First-principles data

We ran PBE on the (11-20) surface plane of rhombohedral ScGaO3 [R3c] (5.2 Å slab) and found that its ionization potential (IP) is 6.52 eV. When the (0001) surface plane of akimotoite (MgSiO3) (9.1 Å slab) is calculated with PBE, the ionization potential (IP) is 5.15 eV. We ran LDA+SOC on the (001) surface plane of rock-salt SnTe [Fm-3m] (12.5 Å slab) and found that its ionization potential (IP) is 4.19 eV. When the (010) surface of Al6As3SbP2 [Cm] (18.1 Å film) is calculated with PBEsol, the ionization potential (IP) is 5.13 eV. We ran PBEsol on the (0001) surface plane of rhombohedral GaAlO3 [R-3] (8.9 Å slab) and found that its ionization potential (IP) is 6.54 eV. When a sheet of TiSn3Se8 [P2/m] (2 layers) is calculated with LDA, the ionization potential (IP) is 6.03 eV. We ran r2SCAN on the (100) surface of GeSi3 [C2] (10.1 Å film, hydrogen-capped) and found that its ionization potential (IP) is 4.37 eV. We ran r2SCAN on the (10-10) surface plane of hexagonal diamond Sn (film thickness: 8.0 Å, termination: H) and found that its ionization potential (IP) is 4.70 eV. We ran LDA on the (010) surface plane of monoclinic Al2In2BP5 [Cm] (7.7 Å slab) and found that its ionization potential (IP) is 5.60 eV. When a sheet of Hf2Pt2SeS7 is calculated with PW91 (remark: doubtful), the ionization potential (IP) is 6.12 eV. We ran PBEsol on the (10-10) surface plane of rhombohedral ordered Sc0.5Al0.5N [R-3m] (4.4 Å slab) and found that its ionization potential (IP) is 3.50 eV. When a 2D form of monoclinic ordered W0.5Mo0.5SSe [Pm] (2-layer stack) is calculated with HSE06@PBE, the ionization potential (IP) is 5.37 eV.